Calculated properties

According to SCAN, h-BN (P63/mmc) (under uniaxial strain of -1.6% in the [1-100] direction) (remark: doubtful) has a directionally averaged hole effective mass (harmonic mean) of 1.186 m_0.